Computed values

Task: estimate the r2SCAN+rVV10 result for CuYBaSe₃ [Cmcm, no. 63].
Answer: energy of formation -1.86 eV per atom